First-principles data

At the DFT (r2SCAN) level, Fe3Ge [Pm-3m] (-2% uniaxial strain along [001]) (remark: doubtful) shows an E_strained − E_unstrained of 1.452 meV per atom and a uniaxial stress σ (positive in tension) of -2.073 GPa. At the SevenNet-l3i5 (machine-learned potential) level, CaSbO3 [R-3] (+1.5% shear strain between [11-20] and [0001]) shows an E_strained − E_unstrained of 0.518 meV per atom and a shearing stress (τ) of 0.784 GPa. According to Buckingham (force field), brookite TiO2 [Pbca] (-1.5% biaxial strain in the (001) plane) has an E_strained − E_unstrained of 4.406 meV per atom and a mean biaxial stress (tension positive) of -4.491 GPa. At the DFT (PBEsol) level, tetragonal AgK5O2Se [P4/mmm, No. 123] (+2% strain along [001], no Poisson relaxation) shows an E_strained − E_unstrained of 1.928 meV per atom and a uniaxial stress σ (positive in tension) of 1.113 GPa. At the rigid-ion Morse (force field) level, Sr2SnO4 [P42/ncm] (+0.5% uniaxial strain along [001]) (remark: doubtful) shows an E_strained − E_unstrained of 0.191 meV per atom and a uniaxial stress σ (positive in tension) of 0.826 GPa. According to DFT (PBEsol), hexagonal CoAuO2 [P6_3/mmc, No. 194] (uniaxial strain ε = -0.75% along [0001]) has an E_strained − E_unstrained of 0.583 meV per atom and a uniaxial stress σ (positive in tension) of -2.300 GPa. At the DFT (r2SCAN) level, triclinic SnInAu8Pd2 [P-1, No. 2] (-0.75% (001) biaxial strain) (remark: doubtful) shows an E_strained − E_unstrained of 0.740 meV per atom. At the DFT (PBEsol) level, Rb2MgCdF6 [Fm-3m] (-2% biaxial strain in the (001) plane) shows an E_strained − E_unstrained of 5.614 meV per atom and a mean biaxial stress (tension positive) of -3.058 GPa. At the SevenNet-0 (machine-learned potential) level, hexagonal Pd2Si [P-62m, No. 189] (uniaxial strain ε = -0.75% along [11-20]) shows an E_strained − E_unstrained of 0.155 meV per atom and a uniaxial stress σ (positive in tension) of -0.453 GPa. At the MACE-MPA-0 (machine-learned potential) level, monoclinic BaSbAs [P2_1/m, No. 11] (+1% strain along [001], no Poisson relaxation) shows an E_strained − E_unstrained of 0.579 meV per atom and a uniaxial stress σ (positive in tension) of 0.557 GPa. According to MACE-MPA-0 (machine-learned potential), tetragonal ULi4O5 [I4/m, No. 87] (+0.75% (001) biaxial strain) has an E_strained − E_unstrained of 0.520 meV per atom and a mean biaxial stress (tension positive) of 1.041 GPa. At the MACE-MPA-0 (machine-learned potential) level, hexagonal CoTiSi [P-62m, No. 189] (-4.5% biaxial (10-10) strain at constant perpendicular cell length) shows an E_strained − E_unstrained of 83.49 meV per atom and a mean biaxial stress (tension positive) of -26.10 GPa. According to PET-OMAD-S+D3(BJ) (machine-learned potential), C6H8N10O10 [P-1] (+0.5% biaxial strain in the (001) plane) has an E_strained − E_unstrained of 0.060 meV per atom and a mean biaxial stress (tension positive) of 0.207 GPa. According to DFT (PBEsol), ferroelectric TaLiO3 (shear strain of +2.25% between the [0001] and [11-20] directions) has an E_strained − E_unstrained of 1.604 meV per atom and a shearing stress (τ) of 2.178 GPa. At the DFT (r2SCAN) level, orthorhombic VTaRu2O8 [Imm2, No. 44] (+2.4% (010) biaxial strain) (remark: doubtful) shows an E_strained − E_unstrained of 19.83 meV per atom. According to PET-OMat-S+D3(BJ) (machine-learned potential), HP1-SiS2 (shear strain of +1.2% between the [010] and [100] directions) has an E_strained − E_unstrained of 0.100 meV per atom and a shearing stress (τ) of 0.128 GPa. According to PET-OMat-S (machine-learned potential), Hg4Zn3Se2Te5 [R3m] (+4.5% shear strain between [1-100] and [0001]) has an E_strained − E_unstrained of 2.969 meV per atom and a shearing stress (τ) of 0.664 GPa. According to DFT (PBEsol), Ni2Ag2In5Bi [P3m1] (+1.5% biaxial strain in the (0001) plane) has an E_strained − E_unstrained of 3.053 meV per atom and a mean biaxial stress (tension positive) of 1.555 GPa. At the DFT (PBEsol) level, tetragonal AlGaSc2N4 [I-4, No. 82] (+3% strain along [110], no Poisson relaxation) shows an E_strained − E_unstrained of 8.299 meV per atom and a uniaxial stress σ (positive in tension) of 6.999 GPa. At the PET-OMAD-S (machine-learned potential) level, tetragonal AuIr2Zr [P4/mmm, No. 123] (uniaxial strain ε = +2% along [001]) shows an E_strained − E_unstrained of 4.985 meV per atom and a uniaxial stress σ (positive in tension) of 5.134 GPa. At the PET-OMat-S (machine-learned potential) level, tetragonal Co2Ru3 [I4/mmm, No. 139] (uniaxial strain ε = -1.2% along [001]) shows an E_strained − E_unstrained of 1.477 meV per atom and a uniaxial stress σ (positive in tension) of -3.190 GPa. According to MACE-MPA-0 (machine-learned potential), monoclinic AlGa2B2As5 [Cm, No. 8] (+0.5% (010) biaxial strain) has an E_strained − E_unstrained of 0.459 meV per atom and a mean biaxial stress (tension positive) of 0.749 GPa. At the EAM (force field) level, orthorhombic Cu3NiCo [Imm2, No. 44] (shear strain of +5.4% between the [001] and [010] directions) shows an E_strained − E_unstrained of 10.00 meV per atom and a shearing stress (τ) of 5.115 GPa. According to N12, In5GaSb5As [P3m1] (+1.5% biaxial strain in the (0001) plane) has an E_strained − E_unstrained of 3.850 meV per atom and a mean biaxial stress (tension positive) of 1.222 GPa. According to DFT (r2SCAN), chalcopyrite CdGeAs2 [I-42d] (-3.6% biaxial strain in the (100) plane) has an E_strained − E_unstrained of 19.40 meV per atom and a mean biaxial stress (tension positive) of -3.482 GPa. According to DFT (r2SCAN), monoclinic Ti3PbO7 [P2_1/m, No. 11] (uniaxial strain ε = -3% along [100]) has an E_strained − E_unstrained of 7.057 meV per atom and a uniaxial stress σ (positive in tension) of -6.026 GPa. According to rev-vdW-DF2, ZrTe5 [Cmcm] (+1.5% uniaxial strain along [001], other dimensions held) has an E_strained − E_unstrained of 1.568 meV per atom and a uniaxial stress σ (positive in tension) of 0.925 GPa. According to SOGGA, stannite Cu2CdSnS4 [I-42m] (+0.5% uniaxial strain along [110]) has an E_strained − E_unstrained of 0.100 meV per atom and a uniaxial stress σ (positive in tension) of 0.380 GPa. According to MACE-MPA-0 (machine-learned potential), tetragonal Ag2Cs3I [P4/mmm, No. 123] (+3% strain along [100], no Poisson relaxation) has an E_strained − E_unstrained of 2.285 meV per atom and a uniaxial stress σ (positive in tension) of 0.501 GPa. At the DFT (PBEsol) level, orthorhombic VGaO4 [Cmcm, No. 63] (uniaxial strain ε = -0.75% along [100]) shows an E_strained − E_unstrained of 0.422 meV per atom and a uniaxial stress σ (positive in tension) of -1.476 GPa. According to BLYP, 4H-Ge [P63/mmc] (+4.5% shear strain between [0001] and [11-20]) has an E_strained − E_unstrained of 5.617 meV per atom and a shearing stress (τ) of 1.475 GPa. At the hybrid DFT (HSE06) level, BC8 Si (uniaxial strain ε = +3% along [110]) shows an E_strained − E_unstrained of 8.712 meV per atom and a uniaxial stress σ (positive in tension) of 5.102 GPa.